First-principles data

Formula & Symmetry & Functional & Result \\
\hline
MoOsH & Pmma & r²SCAN & E_form 0.0 eV per atom \\
Li4Sn & I-42d & r²SCAN & magnetic moment per atom 0.0 Bohr magnetons per atom \\
LaNi2B2C & I4/mmm & r²SCAN & B_0 174 GPa \\
PbMnO(BO3) & Pnma & GGA-PBEsol & highest magnetic moment on any atom 3.07 Bohr magnetons; saturation magnetic polarisation J_s 0.00 T; magnetic energy difference ΔE = E_other − E_FM (lowest-energy other order) -3 meV per magnetic atom \\